compound, space group, system, theory, VBM depth below vacuum [eV]
Cs₂CuAuBr₆, "I4/mmm, No. 139", "(100) surface plane, 11.3 Å thin film", r²SCAN, 5.89
Zn3SSeTe, Imm2, "(100) surface, 8.1 Å film", HSE06@PBE, 5.86
BaPdO3, P63mc, "(10-10) surface, 9.8 Å film", r²SCAN, 3.99
VSnO₄, "I4₁md, No. 109", "(110) surface plane, 9.2 Å thin film", HSE, 6.65
LaTiAlGe₂, "I4̄m2, No. 119", "(100) surface plane, 4.1 Å thin film", LDA, 4.62
MgPb₃S₃Se, "Cm, No. 8", "(010) surface plane, 4.1 Å thin film", LDA, 5.22
BaMnP₂Se₈, "P3̄, No. 147", "(101̄0) surface plane, 10.5 Å thin film", r2SCAN+rVV10, 5.91
Sr₂CaP₄, "Fdd2, No. 43", "(010) surface plane, 12.8 Å thin film", TASK, 3.12
Sr₃SeTe₂, "Immm, No. 71", "(010) surface plane, 13.0 Å thin film", GGA-PBEsol, 4.45
Pb3SSeTe, C2/m, "(100) surface, 13.0 Å film", GGA-PBEsol, 4.42
K₅H₃F₂, "C2/m, No. 12", "(010) surface plane, 5.8 Å thin film", r²SCAN, 3.61
MgC₂ (magnesium dicarbide), "P4₂/mnm, No. 136", "(110) surface plane, 5.5 Å thin film", HSE, 7.21